formula, symmetry, system, functional, remark, result
ordered Ga₀.₅Al₀.₅P, "P3m1, trigonal", "under uniaxial strain of +1.5% in the [112̄0] direction, other dimensions fixed", optB88-vdW, doubtful, average electron effective mass 0.38 m₀
ordered Zr₀.₅Ti₀.₅O₂, "Pmn2₁, orthorhombic", -, PBEsol, -, volume 19 Å^3/atom
ordered Mo₀.₅W₀.₅S₂, "P6̄m2, hexagonal", P = 1 GPa, GFN1-xTB (tight binding), -, volume 17 Å^3/atom
ZrSnS₂Se₂, "P3m1, trigonal", "under uniaxial strain of +2% in the [11̄00] direction, other dimensions fixed", LDA, doubtful: the gap is so narrow that the bands may be inverted, average electron effective mass 0.40 m₀